Simulation summary

At the r2SCAN meta-GGA level, Zr at the Mg position (Zr_Mg) in magnesium oxide in Fm-3m (charge state +2) shows a displacement of Zr from the lattice site of 0.00 Å. According to r2SCAN meta-GGA, Zr at the B position (Zr_B) in boron nitride in F-43m (charge state +1) has a displacement of Zr from the lattice site of 0.01 Å. At the r2SCAN meta-GGA level, Zr on Al's site in wurtzite AlN in P63mc (charge +1) shows a displacement of Zr from the lattice site of 0.08 Å. At the r2SCAN meta-GGA level, Zr at the Ga position (Zr_Ga) in indium gallium zinc oxide in R3m (ordered host, defect in charge state +1) shows a displacement of Zr from the lattice site of 0.02 Å. At the r2SCAN meta-GGA level, Zr at the C position (Zr_C) in 3C-silicon carbide in F-43m (neutral, Zr relaxed off-center, resembling a vacancy-interstitial pair) shows a displacement of Zr from the lattice site of 1.01 Å.